1. NbMo2Tc3 (space group P-3m1), (10-12) surface: r2SCAN+rVV10 surface formation energy 3.0 J m-2
2. Rh$_{5}$Ga$_{3}$O$_{12}$ (space group C2/c, No. 15): r²SCAN magnetization M 0.0 μ_B/atom
3. CuGa2AsSe2 (space group I-4m2), (001) surface: r²SCAN surface formation energy 0.3 J m-2
4. Gd2Ti2O7 (space group Fd-3m), (331) surface: r²SCAN surface formation energy 1.2 J m-2
5. AlCuTe$_{2}$ (space group I$\bar{4}$2d, No. 122): r²SCAN density 5.24 g/cm3, decomposition energy ΔE$_{d}$ (compound minus competing phases) -37 meV/atom, E$_{coh}$ 3.43 eV/atom [experiment: density 5.5 g/cm³ (chalcopyrite)]
6. Nb$_{5}$Si$_{3}$(213) slab (space group I4/mcm, No. 140): r²SCAN surface formation energy 2.4 J m-2
7. Hf5N4 (space group P-3m1), gap: HSE06, wavelength: 193, period: 100, width: 30, height: 150: an index that was given by hand (remark: with an index that was given by hand) ER of the wire-grid polarizer (WGP) at 193 nm 45.6 dB, optical transmission through the wire-grid polarizer (WGP) at 193 nm 28 %, n$_{film}$(193 nm) 2.16, Im(ñ) of the film at 193 nm 1.16
8. IrFe$_{3}$LaSb$_{12}$ (space group R$\bar{3}$, No. 148), temperature: 300: r²SCAN phonon thermal conductivity κ$_{ph}$ in the direction where it is highest, from the Boltzmann equation with r2SCAN at room temperature 3.36 W/m·K, isotope-pure κ$_{ph}$ at room temperature, averaged over directions (BTE, r2SCAN) 3.20 W/m·K, four-phonon scattering fraction for heat-carrying modes at room temperature from the Boltzmann transport equation with r2SCAN 10.2 %, κ-weighted median phonon MFP (r2SCAN, BTE, 300 K) 44.1 nm, a-axis lattice thermal conductivity at room temperature (r2SCAN, phonon BTE) 3.09 W/m·K, lattice thermal conductivity along the b axis at room temperature (BTE, r2SCAN) 3.09 W/m·K
9. Sn$_{23}$O$_{44}$ (space group P2/m, No. 10): HSE calculated energy band gap 1.1 eV
10. MnFeB6 (space group P-6m2), double counting: fixed, bands: r2scan, kelvin: 600, wavelength: 5000: r2SCAN+DMFT at 600 K with a fixed double counting, paramagnetic, from the conductivity under 0.5 eV ħω_p (DMFT, σ(ω) integrated from 0 to 0.5 eV) 4.13 eV
11. CaB$_{4}$ (space group P4/mbm, No. 127): r²SCAN signed spin polarisation of the current (majority +, minority −) 0.00 %, ω$_{p}$,min over all directions 2.54 eV, largest principal plasma frequency 3.12 eV, product of bulk resistivity and electron mean free path 32.9 10⁻¹⁶ Ω m², ρλ along the best axis 25.9 10⁻¹⁶ Ω m², resistivity scaling figure of merit ρ$_{0}$ × λ (worst axis) 38.1 10⁻¹⁶ Ω m²
12. AlLaN$_{2}$ (space group P3$_{1}$21, No. 152): r²SCAN B$_{0}$ 150 GPa
13. 3R-CuYO$_{2}$: r²SCAN largest principal value of the lattice thermal conductivity tensor at room temperature calculated with the r²SCAN functional 24.83 W/m·K
14. pyrochlore Rh$_{2}$Pb$_{2}$O$_{7}$, gap: HSE06, wavelength: 248, period: 100, width: 30, height: 150: Meep, on r2SCAN with the gap of HSE06 ER of the wire-grid polarizer (WGP) at 248 nm 19.4 dB, optical transmission through the wire-grid polarizer (WGP) at 248 nm 46 %
15. Cs2TlInAs2 (space group Ibam): HSE calculated energy band gap 0.5 eV
16. Mg7Mn3V3O13 (space group R3), temperature: 300: Boltzmann equation in PET-OMat, on a structure that the potential relaxed and DFT didn't (remark: without scattering by spins) directionally averaged lattice contribution to the thermal conductivity at room temperature (MLFF + BTE) 7.42 W/m·K, MLIP-BTE lattice thermal conductivity κ$_{L}$ in the best-conducting direction at room temperature 8.12 W/m·K, lowest principal lattice thermal conductivity (LTC) at room temperature from a phonon BTE calculation with a machine learning potential (MLP) 7.06 W/m·K, ratio of κ$_{L}$ along the most conductive direction to that along the least conductive at room temperature (Boltzmann transport, ML interatomic potential) 1.15, direction-averaged LTC in the isotopically pure limit at room temperature (MLP-based phonon BTE) 7.46 W/m·K, MLIP lattice thermal conductivity in the a direction at room temperature from the phonon BTE 7.06 W/m·K